DFT results

crystal  method  remark  result
Fm-3m Pt(111) on Fm-3m BaSe(100)  r2SCAN+rVV10  this method failed a lab check: work of separation  work of separation 1.40 J/m²
NaCl-type HoN (100)/scheelite CaWO$_{4}$ (001)  r2SCAN+rVV10  -  work of separation 0.712 J/m²; shortest distance across 2.34 Å; interface dipole -0.592 eV
hexagonal CdSe (10$\bar{1}$0)/cubic Li$_{2}$Se (111) heterojunction  r2SCAN+rVV10 with HSE06 band edges  -  valence offset (film less substrate) 0.359 eV; conduction offset (film less substrate) -1.86 eV
vertical MgI$_{2}$/GaGeTe heterostructure of monolayers  r2SCAN+rVV10  -  binding energy 10.2 meV/Å²; spacing 3.87 Å; interface dipole -0.0732 eV